HSE06 run on BaNb2Si4O14 (Cmm2, #35) finished: calculated smallest direct band-gap energy E_g,dir = 5.23 eV
HSE06 run on CdSi7As2 (I-4m2, #119) finished: calculated smallest direct band-gap energy E_g,dir = 0.40 eV